Calculated properties

We ran r2SCAN meta-GGA on NiSi2 (Fm-3m, #225) (C1 (fluorite) structure, fully relaxed tensile deformation in the [111] direction) (remark: past the first instability in r2SCAN) and found that its minimum Si–Si distance at maximum stress among atoms that are neighbors in the unstrained crystal is 2.43 Å, its largest separation of initially neighboring silicon atoms at the highest stress reached is 3.43 Å, its shortest Ni–Si bond length at peak stress among bonds present in the unstrained crystal is 2.47 Å and its largest separation of initially neighbouring nickel and silicon atoms at the highest stress reached is 2.67 Å.